Computed values

| Compound | Space group | Case | Method | Remark | Result |
|---|---|---|---|---|---|
| Pb3SnSeS3 | Cm | - | HISS | doubtful: the cells may differ in a second way, such as a distortion that only some of them made, so their differences needn't come from the stated change | harmonic mean of the directional hole effective masses 0.151 m_0 |
| ordered In₂STe₁.₅Se₀.₅ | P1, triclinic | +2% biaxial strain in the (010) plane | PBEsol | - | cell volume per atom 31.8 A^3/atom |
| RbCdP | P4/nmm, tetragonal | - | PBEsol | - | bulk modulus K 28 GPa |
| ordered YHf₀.₅Ti₁.₅Ir₂ | C222, orthorhombic | +1.6% uniaxial strain along [100], other dimensions held | PET-OMAD-S (machine-learned potential) | without LO-TO splitting | highest-frequency Γ mode without LO–TO splitting 312 cm⁻¹ |
| Pt₂AgAu₅ | I4/mmm, tetragonal | - | PBEsol+SOC | doubtful: it includes the strain energy of another functional's geometry | ΔH_f 0.03 eV atom⁻¹ |
| YP₂ | P6/mmm, hexagonal | - | PBEsol | without LO-TO splitting | highest-frequency Γ mode without LO–TO splitting 210 cm⁻¹ |
| Heusler NbCo₂Sn | - | - | HSE06 | - | calculated E_g 0.00 eV |
| CdSiN₂ | I-42d, tetragonal | at 15 GPa | PBEsol | - | cell volume per atom 11.0 A^3/atom |
| SnFBr | C2/m | at 8 GPa | HSE06 | - | calculated E_g 2.64 eV |
| TiZr₂S₆ | C2/m, monoclinic | - | rVV10 | doubtful | conduction-band effective mass 0.78 m_0 |
| hexagonal magnesium boron nitride | - | - | PBEsol | - | lowest zone-center optical phonon frequency (negative if imaginary) 48.27 cm⁻¹ |
| wurtsalt ZnZrN2 | P3m1 | -1.5% biaxial strain in the (0001) plane | HSEsol | - | calculated E_g 3.00 eV |
| Nb6RhNi | Pm-3 | - | PBEsol | - | lowest zone-center optical phonon frequency (negative if imaginary) 108.6 cm⁻¹; EPC constant λ 0.533; electronic MFP λ_e (T = 300 K) 2.875 nm |
| TiNb₂ | Cmcm, orthorhombic | - | HISS | - | cell volume per atom 17.6 A^3/atom |
| In3GaSe3S | Cm | - | LDA | - | cell volume per atom 26.3 A^3/atom |
| WIn2AsO8 | Cmmm | - | PET-MAD-S 1.6 (machine-learned potential) | - | bulk modulus K 137 GPa |
| WHfS4 | P-6m2 | on the lattice of WMoS4 | r2SCAN+D3(BJ) | - | average DOS within approximately ±0.2 eV of the Fermi level 0.140 states/eV per atom |
| Mg₂SnPbS₂Se₂ | Cm, monoclinic | - | PBEsol | doubtful | ε_s 49.5 |
| Ti₆In₂N | P4/mmm, tetragonal | - | MACE-MPA-0 (machine-learned potential) | - | cell volume per atom 16.4 A^3/atom |
| HfFeNiSi2 | I-4m2 | -1.6% uniaxial strain along [001] | r2SCAN | without LO-TO splitting | highest-frequency Γ mode without LO–TO splitting 549 cm⁻¹ |
| CdSnPAs | I212121 | +2% biaxial strain in the (100) plane, other dimensions held | HSE06 | - | calculated E_g 0.53 eV |
| AlBNP | Pmc2₁, orthorhombic | +2% biaxial strain in the (001) plane | r2SCAN | - | longest center-to-vertex distance in the P coordination polyhedron 2.060 Å; relative change in the (001) interplanar spacing -1.212 % |
| Ti₂CoIn | F-43m, cubic | - | SevenNet-l3i5 (machine-learned potential) | - | cell volume per atom 16.1 A^3/atom |
| Zr₃S₂Se₄ | R3, rhombohedral | at 1 GPa | LDA | - | calculated E_g 0.27 eV |